Computed values

the gas-phase abstraction Cu(P(CH3)3)Cp + Cl → Cu(P(CH2)(CH3)2)Cp + HCl by ωB97X-D3(BJ) → Hirshfeld charge on the Cu in the first product 0.28 e, Cl-H distance (new bond in the second product) 1.28 Å, Cl-H Mayer bond order (new bond in the second product) 0.99, Hirshfeld charge on the Cl in the second product -0.13 e